Simulation summary

crystal; space group; case; method; remark; result; expt.
AgInSe2O8; C2/m; -; DFT-PBEsol; doubtful; "mean electronic relative permittivity 3.870; long-wavelength refractive index (mean over directions) 1.967"; -
AgPbTeF; P4/nmm; at 6 GPa; DFT (LDA); -; "mean electronic relative permittivity 13.02; long-wavelength refractive index (mean over directions) 3.608"; -
Ba2ZnTeO6; Fm-3m; -; SG4; doubtful; "mean electronic relative permittivity 4.866; long-wavelength refractive index (mean over directions) 2.206"; -
K2CaCl4; C2/m; -; EV93; -; "mean electronic relative permittivity 2.429; long-wavelength refractive index (mean over directions) 1.558"; -
Li2TiO3 (lithium metatitanate); Cmmm; -; DFT-PBEsol; -; "mean electronic relative permittivity 5.012; long-wavelength refractive index (mean over directions) 2.239"; -
Ba2CdTeO6; R-3; +3.6% biaxial strain in the (0001) plane, other dimensions held; DFT-PBEsol; doubtful; "mean electronic relative permittivity 4.966; long-wavelength refractive index (mean over directions) 2.229"; -
B3 aluminum monophosphide; -; under +3% shear between [110] and [001]; DFT (LDA); -; "mean electronic relative permittivity 8.432; long-wavelength refractive index (mean over directions) 2.904"; "unstrained AlP (sphalerite, F-43m): electronic permittivity = 7.5 (derived from refractive index measurements); unstrained AlP (zincblende, F-43m): refractive index = 3 (at 500 nm)"
In2AlP2As; I-4m2; -; DFT-PBEsol; doubtful; "mean electronic relative permittivity 11.22; long-wavelength refractive index (mean over directions) 3.350"; -
TaNbBi2O10; Amm2; -; N12; -; "mean electronic relative permittivity 4.712; long-wavelength refractive index (mean over directions) 2.171"; -
CsZnSbBr6; P312; -; DFT-r2SCAN; -; "mean electronic relative permittivity 3.414; long-wavelength refractive index (mean over directions) 1.848; birefringence (extraordinary less ordinary index) -0.259"; -
Ag2ScGaSe2Te2; C2; -; DFT-PBEsol; doubtful; "mean electronic relative permittivity 9.585; long-wavelength refractive index (mean over directions) 3.096"; -
Ca2Al2Se5; Ima2; -; DFT-PBEsol; doubtful; "mean electronic relative permittivity 7.097; long-wavelength refractive index (mean over directions) 2.664"; -
Pb6CdTe7; I4/mmm; -; DFT-PBEsol; doubtful; "mean electronic relative permittivity 30.25; long-wavelength refractive index (mean over directions) 5.500"; -
B3Sb2P; Cmc21; -; DFT-r2SCAN; -; "mean electronic relative permittivity 10.50; long-wavelength refractive index (mean over directions) 3.240"; -
ordered Cs0.25K0.25Rb0.5AgTe; I4mm; -; DFT-PBEsol; doubtful; "mean electronic relative permittivity 7.144; long-wavelength refractive index (mean over directions) 2.673"; -
AgAl3As2Te2; P-4m2; -1.6% biaxial strain in the (100) plane; DFT-PBEsol; doubtful; "mean electronic relative permittivity 9.540; long-wavelength refractive index (mean over directions) 3.089"; -